Formula	Symmetry	Functional	Result
rhombohedral NiS2	R-3m	r2SCAN+rVV10	electrons per atom (filled shells, Ni 3d) 8.4; band centre from the Fermi level (filled shells, Ni 3d) -3.37 eV; electrons per atom (filled shells, S 3p) 4.4; band centre from the Fermi level (filled shells, S 3p) -3.81 eV
cubic SnNa6Cl8	Fm-3m	r2SCAN+rVV10	nearest neighbours (Na–Cl) 2.81 Å; nearest neighbours (Sn–Cl) 2.82 Å
tetragonal Ca4PS2Cl	I4/mmm	r2SCAN	distance to the next valence band 0.00 eV
tetragonal AlMgCa6	I4/mmm	r2SCAN	interband ε2 (0.5 eV) 64; interband ε2 (0.75 eV) 33; interband ε2 (1 eV) 26; interband ε2 (1.25 eV) 21; interband ε2 (1.5 eV) 9.5; interband ε2 (2 eV) 4.7
monoclinic Ti3Bi3LaO12	Pc	r2SCAN	shear modulus 60.4 GPa; Young's modulus 148 GPa; Poisson ratio 0.23; density 7.50 g/cm³; hydrostatic bulk modulus 90.4 GPa; universal anisotropy index 0.39
monoclinic Al3W4Zr2C3	C2/c	r2SCAN	states at the Fermi level per eV per atom of its element (Zr 4d) 0.56; states at the Fermi level per eV per atom of its element (W 5d) 0.75; states at the Fermi level per eV per atom of its element (Al 3p) 0.12; states at the Fermi level per eV per atom of its element (C 2p) 0.12
Nb12RhSn3	Pmmm	r2SCAN	formation energy -0.24 eV/atom
tetragonal Al2MgS4	I-4	r2SCAN shifted to the HSE06 gap	refractive index at long wavelengths 2.07; electronic permittivity 4.28; refractive index at 589 nm 2.13; birefringence at long wavelengths 0.006; birefringence at 589 nm 0.009; Abbe number 26